{"formula": "C₂In₂Nb₃Zr", "sg": "P3m1", "xc": "linear response in r2SCAN", "λ": 0.31}
{"formula": "GeNb₄Ni(332) surface", "sg": "I422", "case": "no spin", "xc": "DFT-r2SCAN", "work function φ [eV]": 4.16}